Crystal & System & Theory & Remark & ⁷¹Ga quadrupolar coupling constant C_Q [MHz] \\
\hline
amorphous InGaZnO$_{4}$ cooled from the melt at 3 K/ps & Ga atom (bonded to 4 O; 3.46 Å from the defect) at an O vacancy holding one H (charge +1; as H on metal; the missing O was bonded to 2 In and 1 Zn; nearest metals Zn at 2.1 Å, In at 2.1 Å, In at 2.1 Å, Ga at 3.0 Å and Zn at 3.5 Å) & LAK on r2SCAN geometries & such values missed their lab check; a learned potential made the glass & 17.3 \\